Simulation summary

Q: What does G0W0 from HSE06 with spin-orbit coupling give for hexagonal BiInO2 [P6_3/mmc]?
A: The E_inv (G0W0, negative for inverted bands) is 0.59 eV and the G₀W₀ margin of the topological class is 0.59 eV.

Task: estimate the G0W0 from HSE06 with spin-orbit coupling result for rock-salt YAs [Fm-3m].
Answer: E_inv (G0W0, negative for inverted bands) 0.89 eV and G₀W₀ margin of the topological class 0.89 eV

Task: estimate the G0W0 from HSE06 with spin-orbit coupling result for tetragonal In2GeTe [I-42d].
Answer: E_inv (G0W0, negative for inverted bands) 0.49 eV and G₀W₀ margin of the topological class 0.49 eV